Simulation summary

bare Ru(0001), one impact of a neutral 75 eV Ar atom, incident along the normal, aimed at a point 0.1 Å from the middle of the widest gap between the top atoms, on a line that passes 1.46 Å from Ru at the top and 1.58 Å from Ru at the top, slab at 0 K
functional: PBEsol on r2SCAN geometries
remark: not checked against measurements; a longer run might end differently; not converged with the k-mesh; one trajectory, not a mean
net impact-induced energy change after slab relaxation, counting departed species at rest and taking the unimpacted slab plus free projectile as zero: 3.85 eV

clean (-111) surface of monoclinic HfO2, one impact of a neutral 50 eV Ar atom, impact at θi = 30°, aimed 0.55 Å off Hf lying 1.2 Å below the top and 1.68 Å off O lying 0.6 Å below the top, slab held at 0 K
functional: RPBE on r2SCAN geometries
remark: not checked against measurements; one trajectory, not a mean
net impact-induced energy change after slab relaxation, counting departed species at rest and taking the unimpacted slab plus free projectile as zero: 3.21 eV

bare amorphous InGaZnO4, one impact of a neutral 25 eV Ar atom, θi = 0°, aim point 0.1 Å off the centre of the largest gap between the top atoms, impact parameters 1.13 Å to O (1.8 Å below the top) and 1.83 Å to Zn (2.4 Å below the top), T = 0 K
functional: PBEsol on r2SCAN geometries
remark: not checked against measurements; one trajectory, not a mean; a learned potential made the glass
net impact-induced energy change after slab relaxation, counting departed species at rest and taking the unimpacted slab plus free projectile as zero: 1.98 eV

bare (100) face of Si with tilted dimers in p(2×2) periodicity, one impact of a neutral 25 eV Kr atom, 0° off normal, aimed 0.1 Å from the uppermost Si, initial line of flight 0.10 Å from top Si and 1.82 Å from Si at depth 1.4 Å, T_sub = 0 K
functional: PBEsol on r2SCAN geometries
remark: not checked against measurements; not converged with the k-mesh; one trajectory, not a mean
net impact-induced energy change after slab relaxation, counting departed species at rest and taking the unimpacted slab plus free projectile as zero: 3.01 eV

bare Si0.5Ge0.5(100), with buckled dimers (p(2×2)), one impact of a neutral 15 eV Ar atom, incident along the normal, on a line that passes 0.80 Å from Ge at the top and 1.81 Å from Ge 1.5 Å below the top, slab at 0 K
functional: DFT (r2SCAN)
remark: not checked against measurements; one trajectory, not a mean
net impact-induced energy change after slab relaxation, counting departed species at rest and taking the unimpacted slab plus free projectile as zero: 0.37 eV

bare W(100) surface, one impact of a neutral 15 eV He atom, θ = 0°, trajectory passing 1.46 Å from one outermost W and 1.59 Å from a second outermost W, substrate at 0 K
functional: DFT (r2SCAN)
remark: not checked against measurements; one trajectory, not a mean; too near zero to tell its sign
net impact-induced energy change after slab relaxation, counting departed species at rest and taking the unimpacted slab plus free projectile as zero: -0.11 eV

amorphous Al2O3 bearing F, in a rearranged configuration, one impact of a neutral 35 eV Ar atom, θi = 0°, aim point 0.1 Å off the centre of the largest gap between the top atoms, impact parameters 0.39 Å to Al (1.4 Å below the top) and 1.55 Å to O (0.9 Å below the top), T = 0 K
functional: DFT (r2SCAN)
remark: not checked against measurements; one trajectory, not a mean; a learned potential made the glass
net impact-induced energy change after slab relaxation, counting departed species at rest and taking the unimpacted slab plus free projectile as zero: 4.67 eV

clean β-Si3N4 (0001) surface after reconstruction, one impact of a neutral 35 eV Ar atom, at normal incidence, aim 0.1 Å from the highest Si, passing 0.10 Å from Si 0.6 Å beneath the top and 1.66 Å from N at the top, slab at T = 0 K
functional: RPBE on r2SCAN geometries
remark: not checked against measurements; one trajectory, not a mean
net impact-induced energy change after slab relaxation, counting departed species at rest and taking the unimpacted slab plus free projectile as zero: 0.78 eV

α-cristobalite SiO2(101) bearing 4.9 single silanols per nm² plus 2.5 added HF per nm², one impact of a neutral 50 eV Ar atom, at normal incidence, lateral offsets 1.30 Å from O (1.1 Å down from the top) and 0.26 Å from Si (2.1 Å down from the top), surface at 0 K
functional: PBEsol on r2SCAN geometries
remark: not checked against measurements; a longer run might end differently; one trajectory, not a mean
net impact-induced energy change after slab relaxation, counting departed species at rest and taking the unimpacted slab plus free projectile as zero: 4.31 eV